Q: What does HSE06+D3 give for TlSbO2 (Imma, no. 74)?
A: The net magnetic moment μ is 0.00 μB per atom.

Q: What does DFT (r2SCAN) give for CaYbAs (I4/mmm)?
A: The net magnetic moment μ is 0.02 μB per atom.

Q: What does r2SCAN+U+rVV10 give for VCoCl6 (R-3, no. 148)?
A: The formation energy per atom is -1.09 eV per atom.

Task: estimate the r2SCAN+rVV10 result for CrKTe2 (P-3m1, no. 164).
Answer: shear modulus of elasticity 25 GPa and tensile modulus 62 GPa

Q: What does DFT (r2SCAN) give for ZrAs (Fm-3m, no. 225)?
A: The calculated density is 6.78 g/cm^3, the energy relative to competing phases is 65 meV per atom, the atomization energy per atom is 5.55 eV per atom and the DOS at EF is 0.50 per eV per atom.

Q: What does r2SCAN+U give for Mo4O11 (Pc, no. 7)?
A: The calculated density is 4.03 g/cm^3.

Q: What does an optimally tuned hybrid with spin-orbit coupling give for TaLi3Se4 (P-43m, no. 215)?
A: The theoretical band gap is 4.61 eV.

Task: estimate the r2SCAN with the coupling to phonons result for Ni2LiSi (Fm-3m, no. 225).
Answer: linear specific heat coefficient at the r2SCAN level 6.47 mJ/(mol K²)

Task: estimate the DFT (r2SCAN) result for BiAlB2O6 (R-3, no. 148).
Answer: formation energy per atom -2.48 eV per atom

Task: estimate the DFT (r2SCAN) result for Co4KO8 (R3m, no. 160).
Answer: V/N 13.4 A^3/atom

Q: What does DFT (r2SCAN) give for CoTiB (Pmma, no. 51)?
A: The V/N is 10.3 A^3/atom.

Task: estimate the r2SCAN+rVV10 result for TiCdTeO6 (P312, no. 149).
Answer: net magnetic moment μ 0.00 μB per atom

Task: estimate the hybrid DFT (HSE06) result for NbAg2CsO4 (I-42m, no. 121).
Answer: formation energy per atom -1.56 eV per atom

Task: estimate the DFT-PBE result for AuBaNa (P-62m, no. 189).
Answer: net magnetic moment μ 0.00 μB per atom

Task: estimate the DFT (r2SCAN) result for RhLi2As (P4/nmm, no. 129).
Answer: formation energy per atom -0.55 eV per atom

Q: What does r2SCAN+rVV10 give for Tl3KBr4 (Pm-3m, no. 221)?
A: The formation energy per atom is -1.19 eV per atom.

Q: What does DFT (r2SCAN) give for NiNa3O3 (Cc, no. 9)?
A: The maximum local moment m_max is 1.75 μB, the magnetisation μ0M is 0.00 T and the energy by which FM order is favored over the best competing order is -32 meV per magnetic atom.

Task: estimate the DFT (r2SCAN) result for Mn3CoGe (P213).
Answer: V/N 13.2 A^3/atom

Task: estimate the r2SCAN+rVV10 result for ordered SrI0.5Cl1.5 (R3m, no. 160).
Answer: V/N 32.3 A^3/atom

Task: estimate the DFT (r2SCAN) result for Co2LuB2 (I4/mmm, no. 139).
Answer: formation energy per atom -0.54 eV per atom

Task: estimate the DFT-PBE result for Au3Na2K2 (P6/mmm, no. 191).
Answer: formation energy per atom -0.20 eV per atom

Task: estimate the DFT-PBE result for OsCeSi2 (Immm, no. 71).
Answer: maximum local moment m_max 0.31 μB, magnetisation μ0M 0.03 T, absolute spin polarisation at the Fermi level 23 % and energy by which FM order is favored over the best competing order 1 meV per magnetic atom

Task: estimate the r2SCAN+rVV10 result for AuScSi (F-43m, no. 216).
Answer: shear modulus of elasticity 52.9 GPa and tensile modulus 138 GPa

Q: What does DFT (r2SCAN) give for Ga2LaLi2 (I4/mmm, no. 139)?
A: The V/N is 20.4 A^3/atom.